Calculated properties

| Crystal | Space group | System | Method | Maximum long-time d-shell magnetic moment in the paramagnetic phase [μB] | Largest instantaneous d-shell moment m_inst [μB] |
|---|---|---|---|---|---|
| (100) FeCoPt₂ surface | I4/mmm | slab thickness = 3.8 Å | PBEsol+DMFT | 2.937 | 3.060 |